| Crystal | Symmetry | Theory | Bulk elastic modulus [GPa] |
|---|---|---|---|
| CsLi11TaSb3S16 | P21, monoclinic | r2SCAN+rVV10 | 27 |
| Ga4Si3P3N13 | P-43n, cubic | GGA-PBEsol | 177 |
| Hg10TiGe4Te20 | I-4 | r2SCAN+rVV10 | 32 |
| LiAlSnF8 | P-1, triclinic | r²SCAN | 16 |
| Mn4ScN5 | P3m1 | r²SCAN | 162 |
| Cd4SeS3 | I4/mmm, tetragonal | r²SCAN | 79 |
| Sc2Hf4Ta2C7 | C2/m, monoclinic | r²SCAN | 199 |
| NaThPd6 | P4/mmm, tetragonal | r²SCAN | 123 |
| Na5PS4Br2 | Amm2 | r2SCAN+rVV10 | 24 |
| NiSn3As4 | I-42m, tetragonal | r2SCAN+rVV10 | 64 |
| TiCoGa4Al | P4/mmm | r²SCAN | 124 |
| Cs6WO4TeF2 | F-43m, cubic | r2SCAN+rVV10 | 23 |
| CoGe4O10 | P42/mnm | r2SCAN+U | 254 |
| LaMn2Ni3 | Cmmm, orthorhombic | r²SCAN | 106 |
| Ca6Hf13N19 | R-3 | r²SCAN | 213 |
| Ti4PdZnGa10 | Pmmm, orthorhombic | r²SCAN | 117 |
| Ti6Ta3Au4C6 | R3m | r²SCAN | 200 |
| AgVO4 | C2/c, monoclinic | r2SCAN+U | 40 |
| Fe5Ni7 | C2/m | r²SCAN | 199 |
| HfTa3Si2 | Cmmm, orthorhombic | r²SCAN | 206 |
| TiTa3Si2 | P21/m | r²SCAN | 197 |
| Ba2Sr2ZrW3O6N6 | Amm2, orthorhombic | r2SCAN+rVV10 | 149 |
| Ni3B | Pnma | r²SCAN | 251 |
| CaO2 | C2/c | r²SCAN | 99 |
| Pd3SbS5 | P212121 | r²SCAN | 55 |
| Na2NbSbO6 | R3, rhombohedral | r²SCAN | 84 |
| Cd27Te19Se8 | F-43m, cubic | r2SCAN+rVV10 | 37 |
| Ta3SiB4 | P-6m2, hexagonal | r²SCAN | 275 |
| CsZr3CoP2S2 | P21/m | r²SCAN | 91 |
| Hg2Mn2O7 | Fd-3m, cubic | r²SCAN | 184 |
| Mg2Hf3Se8 | P213, cubic | r2SCAN+rVV10 | 51 |
| SrHg3Ti4O12 | Im-3, cubic | r²SCAN | 204 |